Task: estimate the r2SCAN result for interstitial H in amorphous InGaZnO4 of low density (5.24 g/cm³) (charge -1, as a hydroxyl whose O is bonded to Ga at 1.95 Å, In at 2.28 Å, with the next O 2.64 Å from H) (remark: a learned potential made the glass; this method's wavenumbers just missed their lab check).
Answer: harmonic O-H stretch wavenumber 3779 cm-1, O-H bond length 0.964 Å and Bader charge of H 0.57 e